Computed values

compound & symmetry & theory & result \\
\hline
LaAg2Sn2 & I4/mmm & DFT (r2SCAN) & electronic DOS in a window of about ±0.2 eV centered on the Fermi energy 0.251 states/eV per atom \\
monoclinic RuCo6 & C2/m & BEEF-vdW & theoretical energy gap 0.00 eV \\